DFT results

Within r2SCAN, LaAgO2 (R-3m) is found to have a calculated band gap E_g of 3.3 eV.
Within PBEsol, Cs2MgCdBr6 (P-3m1) (1 + 1 superlattice) is found to have a ΔH_f of -1.6 eV atom⁻¹.
Within PBE+D3, an ultrathin sheet of BiSbSTe2 (two monolayers in the same orientation, tellurium above antimony) (remark: doubtful) is found to have a conduction band minimum below the vacuum level of 4.3 eV.
Within rSCAN, TaNbCN (P3m1) (2:2 superlattice) is found to have a density of states within about 0.4 eV of the Fermi energy of 0.470 states/eV per atom.
An ultrathin sheet of tungsten ditelluride (WTe2) (two stacked monolayers, same orientation, tellurium over hollow sites) was studied in rev-vdW-DF2, where its bilayer binding energy equals 0.334 J m⁻².
An ultrathin sheet of VTeSe (bilayer, 180° twist, Se on top of V) was studied in PBE+D3(BJ) (remark: doubtful), where its WF equals 4.8 eV.
An ultrathin sheet of indium monosulfide (InS) (bilayer, 180° twist, S above a hollow site) was studied in PBE+D3(BJ), where its ionization potential equals 6.1 eV.
Within PBE, a sheet of WO2 (remark: doubtful: it includes the strain energy of another functional's geometry) is found to have a ΔH_f of -2.0 eV atom⁻¹.
Zr2CN (C2/m) was studied in r2SCAN, where its ΔH_f equals -1.6 eV atom⁻¹.
Within LDA, CdZn3Se2Te2 (P3m1) is found to have a ΔH_f of -0.4 eV atom⁻¹.
Mn2NiCuSb2 (P-4m2) was studied in PBEsol, where its mean atomic volume equals 17 Å3/atom.
Within PBE+D3(BJ), an ultrathin sheet of magnesium iodide (MgI2) (two monolayers in the same orientation, iodine above magnesium) is found to have an ionization potential of 6.3 eV.
Within PBEsol, HfZrC2 (C2/m) is found to have a mean interatomic distance between carbon and its 6 nearest neighbouring atoms of 2.319 Å.
Cd4Zn2Se3S3 (Pc) (2 + 2 superlattice) was studied in Stillinger-Weber (force field), where its compression modulus equals 65 GPa.
Within LDA, Sn2SSe3 (P3m1) is found to have an effective mass of electrons of 0.25 m_e.
Within r2SCAN, HfZrSn2O8 (P21) (2:2 superlattice) is found to have an effective mass of electrons of 0.43 m_e.